At the r2SCAN+DMFT at 600 K with no U on the anions, paramagnetic, at long wavelengths level, Li3V2H2P4O16 [P1] shows a zero-frequency electronic refractive index n(0) within DMFT of 1.817.
At the r2SCAN+DMFT at 600 K with no U on the anions, paramagnetic, at long wavelengths level, Ni2Ge3O8 [C2/m] shows a zero-frequency electronic refractive index n(0) within DMFT of 1.966.
According to PBEsol+DMFT at 600 K with no U on the anions, paramagnetic, at long wavelengths, MgCoPt6O12 [Pmmm] has a zero-frequency electronic refractive index n(0) within DMFT of 3.616.
At the PBEsol+DMFT at 600 K with no U on the anions, paramagnetic, at long wavelengths level, Ti4Fe2MgCaO12 [Immm] (double counting: following, bands: pbesol, kelvin: 600, wavelength: 633) shows a zero-frequency electronic refractive index n(0) within DMFT of 2.735.
According to r2SCAN+DMFT at 600 K with no U on the anions, paramagnetic, at long wavelengths, MnBaTeO6 [P312] (double counting: following, kelvin: 600, wavelength: 200) has a zero-frequency electronic refractive index n(0) within DMFT of 2.07.
According to PBEsol+DMFT at 600 K with U = 4.4 eV and no U on the anions, paramagnetic, at long wavelengths, GaFeLa2O6 [P2_1/c] (u: 4.4, double counting: following, bands: pbesol, kelvin: 600, wavelength: 633) has a zero-frequency electronic refractive index n(0) within DMFT of 2.27.
At the PBEsol+DMFT at 600 K with no U on the anions, paramagnetic, at long wavelengths level, post-perovskite Fe2O3 [Cmcm] shows a zero-frequency electronic refractive index n(0) within DMFT of 2.01. In the lab, Fe2O3 (α, R-3c) shows a refractive index of 3.05 (at 500 nm, interference layer reflectometry).
At the PBEsol+DMFT at 600 K with no U on the anions, paramagnetic, at long wavelengths level, GaMnGeO5 [Pnnm] shows a zero-frequency electronic refractive index n(0) within DMFT of 1.951.
At the r2SCAN+DMFT at 600 K with no U on the anions, paramagnetic, at long wavelengths level, SrV4O10 [P-1] shows a zero-frequency electronic refractive index n(0) within DMFT of 2.54.
According to r2SCAN+DMFT at 600 K with no U on the anions, paramagnetic, at long wavelengths, MnCs2Cl4 [I4/mmm] has a zero-frequency electronic refractive index n(0) within DMFT of 1.74.
According to PBEsol+DMFT at 600 K with no U on the anions, paramagnetic, at long wavelengths, Mn2In2O7 [Fd-3m] has a zero-frequency electronic refractive index n(0) within DMFT of 2.75.
According to PBEsol+DMFT at 600 K with no U on the anions, paramagnetic, at long wavelengths, WFe2Ba3O9 [P6_3mc] has a zero-frequency electronic refractive index n(0) within DMFT of 2.256.
At the r2SCAN+DMFT at 600 K with no U on the anions, paramagnetic, at long wavelengths level, MnCaTe2 [R-3m] shows a zero-frequency electronic refractive index n(0) within DMFT of 2.58.